Calculated properties

| crystal | symmetry | system | theory | remark | result |
|---|---|---|---|---|---|
| bare AlN(10$\bar{1}$0) surface | - | band of the symmetric Si-C stretch of CH3 bonded to Si (mixed with the Al-N stretch of N bonded to three Al and Si; skeletal bend at Al bonded to four N; the higher in wavenumber of 2 such; one mode per cell) at the reacting site after the step SiMe3(NMe2) → SiMe3* + NMe2*, supercell cross-section 0.9 nm² | r2SCAN+rVV10 | not checked against measurements; the product may have lower forms; less sure, as it couples to atoms that were held | per-cell infrared absorption intensity for light polarized normal to the surface 0.3 km/mol |
| SrO-terminated tetragonal SrTiO$_3$(001), hydroxylated with 3.3 μ2-OH (Sr–OH–Sr) and 3.3 lattice OH nm⁻² | - | etch step *Ti + *OH + HF(g) + HF(g) → *Ti-F + HF(g) + H2O(g) (HF turning OH into H2O, with a second HF as the proton's relay, with its F going to Ti), 1.21 nm^2 surface supercell | r2SCAN+rVV10 | not checked against measurements; the surface is metastable, as it has a lower form | ΔE$_r$ from isolated reactants to desorbed products -0.31 eV |
| adsorbate-free Si$_{0.5}$Ge$_{0.5}$(100) with p(2×2) dimer buckling | - | one impact of a neutral 5 eV H atom, normal incidence, impact line 0.80 Å from a top Ge atom and 1.81 Å from another Ge atom 1.5 Å below the top, slab at 0 K, at peak force on the projectile | HSE06 on r2SCAN geometries | not checked against measurements; one trajectory, not a mean | E$_{pot}$ − E$_{pot}$(slab at rest, projectile at ∞) 2.58 eV |
| AlI$_3$_ad on the IrAl(110) facet terminated by both Al and Ir and already bearing CH$_2$CHCH$_2$ at a surface density of 2.9 nm⁻² | - | cell cross-section 1.02 nm^2 | RPBE//rev-vdW-DF2 | the same calculation in rev-vdW-DF2 missed its lab check on clean surfaces; it may split as it lands | adsorption energy difference from the bare surface (positive if weaker) 1.34 eV |
| Si dangling bond (backed by two Si and one O) with Al in place of the Si near the interface of SiO2 on Si0.75Ge0.25(001) strained to Si | - | in the Si$_{0.75}$Ge$_{0.25}$, 0.8 Å away from interface 2 | r2SCAN | one site in one model; shallow levels aren't counted | q (E$_{VBM}$ ≤ E$_F$ ≤ E$_{CBM}$, Si$_{0.75}$Ge$_{0.25}$) 0.00 e |
| α-gallia | R$\bar{3}$c, #167 | Zn at the Ga position, charge state +1, 2 unpaired electrons, free-carrier scattering neglected, defect concentration 1 × 10²⁰ cm⁻³, directionally averaged | r2SCAN + T-matrix and Boltzmann transport | this method missed its lab check on dopants that give free carriers; leaves out scattering by the defect's spin or reorientation; the change in the bonds probably reaches beyond the atoms calculated; sensitive to a small gap between the defect's levels | lattice thermal conductivity κ$_L$ at 300 K in the mass-only approximation for defect scattering 16.3 W m⁻¹ K⁻¹ |
| wurtzite GaN with 16.7% Ca and 16.7% Zr on the cation sublattice | - | film orientation (0001), -2% biaxial strain, single quasi-random Ga$_{32}$Ca$_8$Zr$_8$N$_{48}$ supercell, mono-domain | r2SCAN+rVV10 | not checked against measurements | piezoelectric constant e$_{33}$ 0.93 C m⁻²; piezoelectric constant e$_{31}$ -0.74 C m⁻²; piezoelectric constant e$_{15}$ -0.47 C m⁻²; thin-film piezoelectric stress constant e31,f (clamped) -1.17 C m⁻² |
| NH$_2$/NH-terminated β-Si$_3$N$_4$(0001) (6.0 NH$_2$ nm⁻², 6.0 NH nm⁻²) | - | band of the N-H stretch of weakly hydrogen-bonded NH bonded to two Si (3 modes per cell) at the reacting site before the step N-H* + HfI4 → N-HfI3* + HI, supercell cross-section 1.5 nm² | PBEsol | not checked against measurements; rough, from few k-points | IR intensity per cell summed over both in-plane directions 1300 km/mol |